Simulation summary

Crystal  Space group  Case  Method  Result
PtNi₂  C2/m, No. 12  (010) surface plane, 7.3 Å film  HSE06 hybrid DFT  computed band gap 0.00 eV
Mg₅Pt₃  I4/mcm, No. 140  (101) surface plane, 11.7 Å film  N12  work function 3.41 eV